At the PET-MAD, harmonic, on a structure that the potential relaxed and DFT didn't level, Zr3Sc7Si6 [P-62m] shows a MLIP-predicted lowest ω_opt(Γ) (< 0 if imaginary) of 114 cm^-1, a ML-potential frequency of the top Gamma-point phonon excluding the LO shift of 339 cm^-1, a lowest vibrational wavenumber among modes that double the unit cell (machine-learned force field, negative when imaginary) of 79 cm^-1, a most negative phonon frequency (MLIP, 0 if no imaginary modes) of 0 cm^-1, a highest phonon wavenumber calculated with a machine-learning force field of 339 cm^-1 and an average vibrational frequency calculated with a machine-learned force field of 208 cm^-1.